Computed values

Crystal	Space group	Method	Result	experiment
NiAs-type ZrTe	P63/mmc	MS2	electronic DOS in a window of about ±0.2 eV centered on the Fermi energy 0.382 states/eV per atom	-
EuNiGa6	P4/mmm	HSE	calculated band gap 0.00 eV	-
tetragonal MnTlOSe	P4/nmm, No. 129	PET-OMat-S (machine-learned potential)	lowest zone-center optical phonon frequency (negative if imaginary) -48.81 cm⁻¹	-
rhombohedral BiLiO3	R3c, No. 161	HSE	calculated band gap 1.78 eV	BiLiO3 (Pccn): optical gap 1.8 eV (diffuse reflectance)